Computed values

## AgNiFeHfO₅ (Pmn2₁, no. 31)
r2SCAN+U results
magnetization M: 0.00 μB/atom